DFT results

formula  system  method  remark  result
substrate-free single-layer h-BN  one impact of a neutral 5 eV F atom, incident along the normal, aimed at a point 0.1 Å from the highest B atom, on a line that passes 0.10 Å from B at the top and 1.38 Å from N at the top, slab at 0 K  r2SCAN molecular dynamics  not checked against measurements; an atom too slow to escape was removed all the same; one trajectory, not a mean  number of substrate bonds left broken 0.00
SiO2 on the basal planes of 4H-SiC  C atom (bonded to 3 Si at 1.79 to 1.80 Å; 2.3 Å from the defect's centre; 1.0 Å into the 4H-SiC from the interface at the Si face (0001) of 4H-SiC) at a Si vacancy with added 3 H (charge -1; 3.4 Å into the 4H-SiC from the interface at the Si face (0001) of 4H-SiC) in a stack  PBEsol ΔSCF on HSE06 geometries  atoms' shifts narrowly missed their lab check; one small model of the interface  C 1s XPS chemical shift from the mean binding energy in the defect-free 4H-SiC interior -1.71 eV; ΔE_init(C 1s) relative to the mean binding energy inside defect-free 4H-SiC -1.78 eV; total minus initial-state C 1s core-level shift, both referenced to the mean line inside defect-free 4H-SiC 0.07 eV
sulfur diffusion along the (001) Σ5 twist boundary in fcc Ir  -  DFT-PBEsol  the same calculation in r2SCAN missed its lab check; may depend on the cell's width  activation energy difference relative to bulk diffusion, along the easiest direction -0.53 eV; difference between grain-boundary and bulk activation energies plus segregation energy (lowest-barrier direction) -2.15 eV
Br-passivated Si(001)-(2×1)  neutral S atom on Si's site, 2.36 nm² supercell  r2SCAN+rVV10  this method missed its lab check; includes a rearrangement of the surface  E_seg, 9th → 3rd layer, under a dimer row (negative if favorable) -0.30 eV